Calculated properties

| Compound | System | Functional | Remark | q_Bader(Ar) [e] | Maximum host-atom displacement [Å] | Glass-network distortion energy ΔE_dist [eV] |
|---|---|---|---|---|---|---|
| a-GeS2 | one Ar atom, at rest in the lowest-energy site of one cell, centered 3.25 Å from the nearest atom of the pristine glass, shortest contact Ar–Ge 3.40 Å | r2SCAN+rVV10 | a learned potential made the glass | -0.02 | 0.17 | 0.02 |